PbLi$_{2}$Se$_{3}$ (Imm2, #44) / B3LYP / calculated smallest direct gap: 1.625 eV / VRH shear modulus G: 12.01 GPa / E$_{Hill}$: 30.93 GPa / polycrystalline Poisson's ratio ν (Hill average): 0.288 / longitudinal wave velocity of the polycrystalline aggregate: 2.973 km s⁻¹ / polycrystalline transverse sound velocity: 1.622 km s⁻¹
ordered Si$_{0.5}$Ge$_{0.5}$ (P-6m2, #187) / WC / calculated smallest direct gap: 0.448 eV
ordered AlP$_{0.5}$As$_{0.5}$ (P3m1, #156), (0001) plane strained biaxially by +2.4% / DFT-HSE06 / calculated smallest direct gap: 2.331 eV / ΔE vs. the undeformed cell: 13.96 meV/atom / direction-averaged in-plane stress σ$_{ip}$ (positive for tension): 4.195 GPa
CaF2 (Fm-3m), +1.12% shear strain between [110] and [001] / DFT-HSE06 / calculated smallest direct gap: 9.574 eV / ΔE vs. the undeformed cell: 0.233 meV/atom / shear component of the stress tensor: 0.351 GPa [observed: unstrained CaF2 (fluorite, Fm-3m): smallest direct gap = 11.7 eV (single crystal, Γ15-Γ1 interband transition, above exciton peak, reflection spectra)]
AuAg$_{2}$Cs$_{3}$Cl$_{6}$ (C2/m, #12) / DFT-HSE06 / calculated smallest direct gap: 4.886 eV / VRH shear modulus G: 1.14 GPa / E$_{Hill}$: 3.25 GPa / polycrystalline Poisson's ratio ν (Hill average): 0.429 / longitudinal wave velocity of the polycrystalline aggregate: 1.794 km s⁻¹ / polycrystalline transverse sound velocity: 0.634 km s⁻¹
zinc blende MgSe (F-43m, #216), at 0.5 gigapascals / DFT-HSE06 / calculated smallest direct gap: 3.701 eV [observed: MgSe (zincblende, F-43m) at ambient pressure: band gap = 4.0 eV]
K$_{6}$O$_{2}$S (P-31m, #162), at 3 gigapascals / DFT-HSE06 / calculated smallest direct gap: 2.213 eV
InCdGaF6 (P312), +1.2% biaxial strain in the (0001) plane / DFT-PBEsol / calculated smallest direct gap: 2.709 eV
Zn$_{3}$HgBeS$_{3}$Te$_{2}$ (Cm, #8) / r2SCANh / calculated smallest direct gap: 1.617 eV
Zr3SeS5 (R3), +1% biaxial strain in the (0001) plane / SCAN+rVV10 / calculated smallest direct gap: 1.639 eV
Pt$_{3}$Rb$_{2}$Te$_{4}$ (Fmmm, #69), at the lattice parameters of Cs$_{2}$Pt$_{3}$Te$_{4}$ / SCAN / calculated smallest direct gap: 1.240 eV
SnRbAs (R3m, #160), at the lattice parameters of KSnAs / PBEsol0 / calculated smallest direct gap: 1.483 eV
BiKRbCs (F-43m, #216), at the lattice parameters of CsRbKSb / DFT-PBEsol / calculated smallest direct gap: 0.633 eV
LiBSe$_{2}$ (I-42d, #122), at 1.5 gigapascals / r2SCAN0 / calculated smallest direct gap: 3.633 eV
HgZn$_{2}$AsI$_{3}$ (Pm, #6) / TASK / calculated smallest direct gap: 1.833 eV
CaTl2I4 (C2/m), -3.6% uniaxial strain along [010], other dimensions held / rMGGAC / calculated smallest direct gap: 3.229 eV